DFT results

FeSi-type ruthenium monosilicide [P2₁3, No. 198], Ir replacing Ru (Ir_Ru), 1 in 16 by r2SCAN -> net μ_spin per cell 0.996 μB, highest spin magnetic moment among all atomic sites 0.130 μB
Cu₂SiO₃ [Cmc2₁, No. 36], Al replacing Si (Al_Si), 1 in 6 by r2SCAN+D3(BJ)-ATM -> net μ_spin per cell 1 μB, highest spin magnetic moment among all atomic sites 0.110 μB